DFT results

r2SCAN+rVV10 run on uncharged 180° domain wall in an SnS-type monolayer of Pb2STe (Pb and S above, Pb and Te below), started between two rows, two walls per 6 cells (remark: not checked against measurements; the wall may be at a saddle, and functionals differ widely) finished: wall energy (negative if stripes are preferred) = 19.47 meV/Å, peak polar displacement between the walls as a share of the uniform layer's = 0.98
LDA run on an uncharged 180° domain wall in an SnS-type monolayer of GeSe, at +2% strain along the armchair axis with the other axis held, started between two rows, two walls per 10 cells (remark: not checked against measurements; the wall may be at a saddle, and functionals differ widely) finished: wall energy (negative if stripes are preferred) = 45.69 meV/Å, wall width (from the steepest gradient between rows) = 8.8 Å, peak polar displacement between the walls as a share of the uniform layer's = 0.93